Simulation summary

At the PBEsol on HSE06 geometries level, an O vacancy (charge 0; 1.5 Å into the amorphous HfO2 from the SiO2/HfO2 interface nearest the channel's upper face; nearest its centre are Hf at 1.9 Å, Hf at 2.0 Å and Hf at 2.0 Å) in a stack of HfO2-on-SiO2 dielectric stack on the (110) surface of silicon (remark: atoms' shifts narrowly missed their lab check; one small model of the interface) shows a defect-induced chemical shift of the oxygen 1s binding energy (initial state, one atom, 2nd highest value among 3 environments at 2.6 Å from the defect centre) of 0.04 eV, an initial-state O 1s core-electron binding energy shift (ΔCEBE) induced by the defect on one atom lying 2.6 Å from its centre, the highest in value of 3 classes at that radius of 0.23 eV, a defect-induced initial-state ΔE_B(O 1s) for one atom at a distance of 2.7 Å from the defect center of 0.09 eV, a defect-induced initial-state ΔE_B(O 1s) for one atom at a distance of 2.8 Å from the defect center of 0.17 eV, a defect-induced initial-state ΔE_B(O 1s) for one atom at a distance of 2.9 Å from the defect center of 0.14 eV and a defect-induced initial-state ΔE_B(O 1s) for one atom at a distance of 3.2 Å from the defect center of -0.01 eV.
At the PBEsol on HSE06 geometries level, an N vacancy with added 2 H (charge +1; 0.3 Å into the amorphous SiO2 from the interface; nearest its centre are H at 1.5 Å, O at 1.5 Å and H at 2.1 Å) in a stack of SiO2/GaN(1-100) (remark: atoms' shifts narrowly missed their lab check; one small model of the interface; atoms move off their sites; a lower structure may be missing) shows a defect-induced initial-state ΔE_B(O 1s) for one atom at a distance of 1.5 Å from the defect center of 1.72 eV, a defect-induced initial-state ΔE_B(Ga 2p) for one atom at a distance of 2.3 Å from the defect center of 0.46 eV, a defect-induced initial-state ΔE_B(Si 2p) for one atom at a distance of 2.4 Å from the defect center of 0.24 eV, a defect-induced initial-state ΔE_B(O 1s) for one atom at a distance of 2.7 Å from the defect center of 0.56 eV, a defect-induced initial-state ΔE_B(Ga 2p) for one atom at a distance of 2.7 Å from the defect center of 0.13 eV and an initial-state Ga 2p core-level shift (CLS) in binding energy due to the defect for a single atom at 2.8 Å from its centre (lower in value of 2 inequivalent sites there) of 0.29 eV.